Simulation summary

## MoWS2Se2 (#26), sheet, 1 ML
r2SCAN+D3(BJ) results
electron affinity: 3.96 eV

## CoFe3Ta2, (10-10) film, ~12 Å thick, indexed on the ordered crystal's axes, outermost Fe replaced by Ru
HSE03 results
remark: doubtful
work function: 4.38 eV

## Ni2Pd3CoFe6 (#99)
PBEsol results
lattice constant a: 2.623 Å
lattice constant c: 21.06 Å

## Ag2LiSbSe4 (#82), substitutional gold impurity at the silver site (site 2 of 2), 1 out of 8
PBEsol0 results
remark: doubtful
theoretical widest gap near the Fermi level: 1.617 eV

## Ga2Rh2Sr(100) surface (#129), d_slab = 8.7 Å
optB88-vdW results
remark: doubtful
density of states within about 0.2 eV of the Fermi level: 0.438 states/eV per atom

## RhRuHf2 (#123)
r²SCAN results
density of states within about 0.2 eV of the Fermi level: 0.616 states/eV per atom
mean Fermi velocity: 4.485 10⁵ m/s

## TiAgAl2 (P4/mmm), neutral Ti-on-Ag antisite, 32-atom cell, from the pure elements
rVV10 results
remark: doubtful: it includes the strain energy of another functional's geometry
formation energy: -0.06 eV

## Co2CuAs2O8(001) surface (#2), d_slab = 6.2 Å
HSE06 results
largest spin moment on one atom: 2.631 μB

## Ca3Pt4Si2 (C2/m), neutral Pt vacancy (3-fold site), 27-atom cell
r2SCAN+SOC results
density of states within about 0.4 eV of the Fermi level: 0.453 states/eV per atom

## GaLuO3 (#167)
r²SCAN results
hole mass (harmonic mean over directions): 1.430 m_e

## TiW6 (R-3)
EAM (force field) results
bulk modulus: 261 GPa

## TaBa2S2Se2(100) surface (#139), d_slab = 4.8 Å
r²SCAN results
density of states within about 0.2 eV of the Fermi level: 0.651 states/eV per atom

## InScYN3 (#129), neutral vacant nitrogen site (next to 1 In and 5 Y), 48-site supercell
r²SCAN results
remark: doubtful: the moment doesn't fit the electron count, so bands are partly filled on this k-mesh
net spin moment of the cell: 0.556 μB
largest spin moment on one atom: 0.027 μB

## SnCdSb2(110) surface (#122), d_slab = 4.6 Å
SCAN+rVV10 results
electron affinity: 4.37 eV

## Ga4InPSb4(11-20) surface (#160), d_slab = 6.4 Å
PBEsol results
surface energy: 0.51 J/m2

## BaCaCuBiO5 (P4mm), neutral Ca vacancy, 36-atom cell, from the pure elements
PET-OMat-S (machine-learned potential) results
formation energy: 7.03 eV

## CuAu2Ti (#123), substitutional mercury impurity at the gold site, 1 out of 16
r²SCAN results
substitution energy: 0.61 eV

## TaSi2 (#153), substitutional sodium impurity at the tantalum site, 1 out of 9
PBEsol results
substitution energy: 3.91 eV

## Zn2Y3Si4(001) surface (#12), d_slab = 15.7 Å
r2SCAN+D3(BJ) results
surface energy: 1.43 J/m2

## Mo10WTiTa4 (#65)
AM05 results
remark: doubtful: it includes the strain energy of another functional's geometry
formation energy: -0.14 eV/atom

## Zn9Sc2Ca(100) surface (#12), d_slab = 4.3 Å
HISS results
work function: 3.84 eV

## Rh6Sc2B(111) surface (#225), d_slab = 18.3 Å
HSE06 results
density of states within about 0.2 eV of the Fermi level: 0.547 states/eV per atom

## SnCuYS3 (#40), substitutional cadmium impurity at the copper site, 1 out of 6
r²SCAN results
lattice constant a: 10.32 Å
lattice constant b: 12.96 Å
lattice constant c: 4.044 Å
mean distance from the doped site to its 4 nearest neighbours: 2.530 Å
change in volume per atom: 2.150 %

## CoPt2Al4 (R-3m), (10-11) surface, 10.7 Å film
r²SCAN results
mean distance to the nearest neighbour: 2.470 Å
distance between the film's outermost nuclei: 9.442 Å
shortest distance between two atoms: 2.413 Å